Simulation summary

We ran r²SCAN on tetragonal Hg₂Zn₅S₇ (space group I-4m2) and found that its electron band mass is 0.18 m_0.